Computed values

[PBEsol] trigonal InBiAu2Cu (No. 156): D_calc = 12.61 g/cm³, mean nearest-neighbour (NN) spacing = 2.735 Å, a-axis length = 4.519 Å, c lattice constant = 5.819 Å, average of the 8 shortest interatomic distances from the Bi site = 3.008 Å
[r²SCAN] monoclinic Ag3CuNi (No. 8): D_calc = 10.06 g/cm³, mean nearest-neighbour (NN) spacing = 2.677 Å, a-axis length = 8.677 Å, lattice constant b = 3.873 Å, c lattice constant = 6.082 Å, conventional-cell β = 134.0 °